Calculated properties

Formula	Symmetry	Functional	Remark	Formation energy [eV per atom]
In3GaAs2Sb2	P-4m2, tetragonal	PBE+D4	doubtful: it includes the strain energy of another functional's geometry	-0.11
NdYFe2Al2	Amm2, orthorhombic	DFT-PBE	-	-0.23
ZnHgSTe	R3m	PET-OMAD-S (machine-learned potential)	-	-0.34
ordered Ta0.4Nb0.6P	Immm, orthorhombic	DFT-r2SCAN	-	-0.62